crystal & space group & case & functional & remark & initial-state C 1s binding-energy shift from the perfect crystal (one atom 1.0 Å from the defect's centre) [eV] & initial-state C 1s binding-energy shift from the perfect crystal (one atom 1.1 Å from the defect's centre) [eV] & initial-state C 1s binding-energy shift from the perfect crystal (one atom 2.5 Å from the defect's centre) [eV] & initial-state C 1s binding-energy shift from the perfect crystal (mean over 2 atoms 2.6 Å from the defect's centre) [eV] & initial-state C 1s binding-energy shift from the perfect crystal (one atom 3.2 Å from the defect's centre, the lower in value of 2 sorts there) [eV] & initial-state C 1s binding-energy shift from the perfect crystal (mean over 2 atoms 3.2 Å from the defect's centre, the higher in value of 2 sorts there) [eV] \\
\hline
4H-SiC & P63mc & interstitial C next to interstitial O, 4H polytype, charge +2, on the C site with 4 Si at 1.88 to 1.90 Å & r²SCAN & such values missed their lab check & 3.47 & 2.64 & 1.63 & 0.94 & 0.88 & 1.00 \\